optB88-vdW//rev-vdW-DF2 run on decomposition of chemisorbed or physisorbed C2H2 to surface-bound CHC and H on Hf/N-terminated HfN(100) (remark: the same calculation in rev-vdW-DF2 missed its lab check) finished: ETS − E(gas-phase reactant) = -0.99 eV
r2SCAN+rVV10 run on initially bare TiN(100), after replacing 5.6 N per nm² by 2 O each, reaction N(surface) + 2 H2O(g) → 2 O(surface) + NH3(g) + 1/2 H2(g), 0.71 nm² cell (remark: not checked against measurements; a rebuilt layer, which a real surface needn't reach) finished: mean differential reaction energy over the range from zero to this coverage = -2.20 eV, ΔEr averaged over the coverage interval starting at 2.8 nm⁻² and ending at this coverage = -2.80 eV
r2SCAN with HSE06 band edges + a polaron self-interaction correction run on rutile TiO2 (P42/mnm), interstitial B (B_i) (remark: a lower state may be missing) finished: ZPL energy for hole capture by the +2 charge state = 3.23 eV, Franck–Condon relaxation energy on hole trapping by the +2 charge state = 0.70 eV, mean energy of the phonons coupled to hole capture by a centre of charge +2 = 84 meV, lower limit on the Huang–Rhys factor for hole capture by a center of charge +2 = 8.4, classical nonradiative hole-trapping barrier (defect charge +2 before capture) = 2.27 eV, emission bandwidth at room temperature for hole capture by a center of charge +2 = 0.59 eV
ωB97M-V//ωB97X-D3(BJ) run on gaseous AgF2⁺, cation of: silver difluoride (remark: a ground state's spin is unsure) finished: multiplicity of the electronic ground state = 3